Calculated properties

the Ti₀.₉Hf₀.₁O₁.₄₅N₀.₃₆/4H-SiC interface was studied in r²SCAN with hybrid band edges (remark: a learned potential made the glass), where its hole barrier equals 1.058 eV.